Task: estimate the DFT-HSE06 result for a La-for-Hf substitution neighboring a La-for-Hf substitution in o-HfO2 (space group Pca2_1) (charge -1, spin 1/2, about C1 symmetry, nucleus: Hf with 7 O at 2.10 to 2.15 Å, 2.13 Å from the atom with the most spin) (remark: this charge is never the stable one; the defect's images may have set the spin's place; the electron may be partly the host's own; the isotropic part lacks core polarization).
Answer: A_iso(¹⁷⁷Hf) -15.1 MHz and dipolar ¹⁷⁷Hf hyperfine coupling constant T (A∥ = a_iso + 2T) -0.49 MHz

Task: estimate the DFT-r2SCAN result for interstitially incorporated Na in amorphous Zr41Si11N48 (relaxed from the largest voids, mean over sites) (remark: not checked against measurements; a learned potential made the glass).
Answer: E_sol (ref. bulk Na) 0.30 eV

Q: What does DFT-r2SCAN give for diffusion of the pair of substitutional Al and a vacancy on Co sites along the Σ11 (113)[1-10] symmetric tilt grain boundary in fluorite CoSi2 (remark: not checked against measurements; the defect's lowest form includes an antisite, and might come apart)?
A: The energy of the defect at the boundary minus that of the same defect in bulk CoSi2 is -2.02 eV.

Q: What does r2SCAN+rVV10 give for a surface Ti atom (bonded to 2 H and 9 Ti, and to Si of the adsorbate; 0.2 Å above the adsorbate-free surface's top heavy atom) beside the adsorbed product of the step SiH4 → SiH3* + H* on Ti(0001) (clean surface) (coverage 0.84 per nm²) (remark: the product may have lower forms)?
A: The smallest bonded Ti–H distance is 1.92 Å, the maximum bond distance r_max(Ti–H) is 1.97 Å, the minimum Ti–Ti bond length is 2.85 Å, the longest Ti–Ti bond length is 3.00 Å and the surface–adsorbate Ti–Si bond length is 2.60 Å.

Task: estimate the HISS result for an O vacancy with added S near the interface of amorphous SiO2 on amorphous InGaZnO4 (3.3 Å into the amorphous InGaZnO4 from interface 1) (remark: one site in one model; a metastable level in HSE06; the passivant doesn't stay bonded at the defect; includes a wider rearrangement of the stack; an unsure charge correction; the same calculation in HSE06 missed its lab check).
Answer: +5/+4 trap level above the valence band edge of amorphous InGaZnO4 2.37 eV

Q: What does HSE06 on r2SCAN geometries give for a Ga atom (bonded to 4 O; 2.56 Å from the defect) at an O vacancy (charge 0; the missing O was bonded to 2 In and 1 Ga; nearest metals In at 1.3 Å, In at 1.9 Å, Ga at 2.6 Å, Zn at 3.1 Å and In at 3.9 Å) in amorphous In-Ga-Zn oxide (In:Ga:Zn = 4:1:1) (remark: such values missed their lab check; a learned potential made the glass)?
A: The C_Q(⁷¹Ga) is 29.2 MHz.

Task: estimate the r2SCAN+rVV10 result for the etch step (*F)(*O)3ZnF → the surface without it + ZnF2(g) (ZnF2 leaving; once the site has reacted with 2 HF) on bare (10-10) surface of wurtzite ZnO (1.34 nm² cell).
Answer: ΔZPE (separated products minus reactants) -0.04 eV

Task: estimate the DD-RSH-CAM result for Sr on Zr's site in HfZrO4 (space group P-1) (an ordered alloy).
Answer: Sr–O nearest-neighbour bond length for charge +1 2.25 Å, Δr(Sr) from the lattice site, q = +1 0.25 Å, Sr–O nearest-neighbour bond length for charge 0 2.27 Å, Δr(Sr) from the lattice site, q = 0 0.19 Å, Sr–O nearest-neighbour bond length for charge -2 2.27 Å and Δr(Sr) from the lattice site, q = -2 0.10 Å